## α-cristobalite SiO2(101) surface with 4.9 single silanol groups per nm², band of the bend of CH bonded to two C and Hf (mixed with the C-C stretch of CH bonded to two C and Hf; skeletal bend at Hf bonded to six C and two O; the 4th highest in wavenumber of 7 such; one mode per cell) at the reacting site after the step O-H* + Hf(MeCp)2Me(OMe) → O-Hf(MeCp)Me(OMe)* + MeCpH, 1.6 nm² surface cell
rev-vdW-DF2 results
remark: not checked against measurements; the product may have lower forms
per-cell infrared absorption intensity for light polarized normal to the surface: 0.4 km/mol